Formula & Space group & Case & Method & Remark & Result \\
\hline
orthorhombic SnAg$_3$ & - & dilute Ru dopant & r²SCAN & it replaces Ag & heat of solution at saturation 1.42 eV; change of volume -5.2 Å³ per solute atom \\
tetragonal ordered Ga$_{0.75}$Al$_{0.25}$P & I-42m & substitutional O impurity at the P site (O$_{P}$), growth conditions giving the lowest defect formation energy & r²SCAN with HSE06 band edges & - & formation energy with Fermi level in mid gap 3.19 eV \\
AgMgVO4 & Pnma & (101) surface, ending in O (out of Ag2VO) over 2 O, Ag2V (out of Ag2VO) and V & r²SCAN & - & calculated gap at face 2.42 eV \\
orthorhombic SnSr(001) surface & Cmcm & outermost layer a half layer of SnSr, subsurface SnSr & r²SCAN & - & surface energy 0.68 J/m² \\
Zn(OH)2 & P212121 & H and O on each other's sites, charge: 0 & r²SCAN & ends as another defect, in which an exchanged atom lies far from the site that it was given & energy to exchange two nearby atoms 4.91 eV \\
monoclinic Y$_2$Ba$_2$O$_5$ & C2/m & electron trapped by its own lattice distortion & r²SCAN & no self-trapped carrier was found & trapping energy 0.00 eV \\
rhombohedral Pt$_4$B & R-3m & neutral missing Pt atom (v$_{Pt}$), Wyckoff 6c, x = 0, y = 0, z = 0.09, platinum-rich & r²SCAN & - & formation energy 0.81 eV \\
orthorhombic VScO$_4$ & Cmcm & substitutional Mo impurity at the vanadium site (Mo$_{V}$) & r²SCAN with HSE06 band edges & further charges may be stable & emission width at 300 K (hole capture at charge 0) 0.74 eV \\
high-BaSi$_2$O$_5$ & - & substitutional C impurity at the O site (C$_{O}$), site (0.24, 0.44, 0.78), multiplicity 8, Wyckoff letter f & r²SCAN with HSE06 band edges & - & transition level above valence band (-1/-2) 5.13 eV; transition level below conduction band (-1/-2) 1.44 eV \\
Zn4Te3Se & P-43m & Te on Zn's site & HSE06 & further charges may be stable & transition level above valence band (+2/+1) 0.30 eV; transition level below conduction band (+2/+1) 1.78 eV; transition level above valence band (+1/0) 0.43 eV; transition level below conduction band (+1/0) 1.65 eV; transition level above valence band (0/-2) 1.51 eV; transition level below conduction band (0/-2) 0.58 eV \\
wurtzite InP & P63mc & - & r²SCAN+rVV10 with HSE06 band edges & - & p type limit above valence band -0.54 eV; n type limit below conduction band -0.74 eV \\
tetragonal Ru$_5$TaZr$_2$Si$_2$ & P4/mbm & dilute Ga dopant & r²SCAN & it replaces Ta; with a chemical potential of -1.09 eV for the replaced atom & heat of solution from its element -1.35 eV \\
orthorhombic HfBa$_3$F$_{10}$ & Cmcm & Ba antisite on the Hf site (Ba$_{Hf}$) & r²SCAN with HSE06 band edges & - & emission width at 300 K (electron capture at charge -1) 0.52 eV \\
SnO & Pmn21 & (130) surface, ending in O (out of SnO) over Sn (out of SnO) and SnO & r²SCAN+rVV10 & - & tensile surface stress averaged over directions 0.2 N/m \\
Ni3Pd2 & R-3m & (0001) surface, ending in Pd over Ni & r²SCAN & - & moment within spheres of topmost atoms (Ni) 1.03 μB \\
trigonal Ca$_2$BaP$_2$(10-11) surface & P-3m1 & outermost layer Ca, subsurface P, from the bulk band edges & r²SCAN+rVV10 & - & electron affinity 1.74 eV \\
cubic Ga$_5$Bi$_3$O$_{12}$ & Ia-3d & O self-interstitial (O$_{i}$), growth conditions giving the lowest defect formation energy & r²SCAN with HSE06 band edges & further charges may be stable & formation energy with Fermi level in mid gap 1.56 eV \\
epsilon-Al$_8$Fe$_5$(100) surface & - & outermost layer a half layer of Fe, subsurface 2 Al & r²SCAN & - & moment within spheres of topmost atoms (Fe) 2.71 μB \\
monoclinic HfO$_2$ & - & complex of a substitutional Lu impurity at the Hf site and a substitutional N impurity at the O site (Lu$_{Hf}$–N$_{O}$) & PBE0 & the host may rearrange around Lu_Hf–N_O(+2); the host may rearrange around N_O(+3) & binding energy (positive if they attract) (Lu_Hf(-1) + N_O(+3) → Lu_Hf–N_O(+2)) 1.04 eV \\
wurtzite-stannite CdCu$_2$SiS$_4$(110) surface & - & outermost layer CdS, subsurface CuS, from the bulk band edges & HSE06 & - & electron affinity 3.30 eV \\
orthorhombic RhCoAs(001) surface & Pnma & outermost layer Rh, subsurface As & r²SCAN & - & outer atoms move out from slab middle (Rh) -0.25 Å \\
LaInWO6 & P-31c & (10-10) surface, ending in In (out of InW) over 2 O, 2 O, W (out of InW) and 2 O, from the bulk band edges & HSE06 & - & ionization energy 6.69 eV \\
K4SnO4 & P-1 & - & r²SCAN & - & nearest neighbours (Sn–O) 1.96 Å; nearest neighbours (K–O) 2.61 Å \\
orthorhombic TiY$_2$O$_5$ & - & substitutional Cl impurity at the O site (Cl$_{O}$), 4c site at fractional coordinates (0.49, 0.25, 0.11), growth optimized for forming this defect & r²SCAN with HSE06 band edges & further charges may be stable & formation energy with Fermi level at valence band top (charge +1) -2.53 eV; formation energy with Fermi level at valence band top (charge 0) 1.77 eV \\